First-principles data

monoclinic RbKBi2S4 (C2, monoclinic) was studied in r2SCAN+rVV10, where its ΔE(VB1–VB2) equals 0.21 eV. monoclinic Ag2GeS3 (Cc, monoclinic) was studied in r²SCAN, where its ΔE(VB1–VB2) equals 0.12 eV. monoclinic SrIrF5 (C2/c, monoclinic) was studied in r²SCAN, where its ΔE(VB1–VB2) equals 0.05 eV. monoclinic In2HfI2Cl4 (C2/m, monoclinic) was studied in r2SCAN+rVV10, where its ΔE(VB1–VB2) equals 0.27 eV. monoclinic Li3Y(BO3)2 (P2_1/c, monoclinic) was studied in r²SCAN, where its ΔE(VB1–VB2) equals 0.04 eV. Within r2SCAN+rVV10, Cs2LiInBr6 (R-3m) is found to have a ΔE(VB1–VB2) of 0.00 eV. Within r2SCAN+rVV10, triclinic C17H14O5S (P-1, triclinic) is found to have a ΔE(VB1–VB2) of 0.06 eV. monoclinic K3Rh(C2O4)2Cl2·4H2O (C2/m, monoclinic) was studied in r²SCAN, where its ΔE(VB1–VB2) equals 0.01 eV. Within r²SCAN, trigonal RbKTeF6 (P3, trigonal) is found to have a ΔE(VB1–VB2) of 1.77 eV. Within r2SCAN+rVV10, Ba5Sb4 (Cmce) is found to have a ΔE(VB1–VB2) of 0.41 eV. Within r2SCAN+rVV10, Cs3KSe2 (P-4m2) is found to have a ΔE(VB1–VB2) of 0.04 eV. orthorhombic FrLi3Cl4 (Cmcm, orthorhombic) was studied in r²SCAN, where its ΔE(VB1–VB2) equals 0.00 eV.